Calculated properties

Within HSE06 hybrid DFT, Ca2IrNi3P4 (P-4m2, tetragonal) (under 8 GPa pressure) is found to have a calculated band gap of 0.00 eV.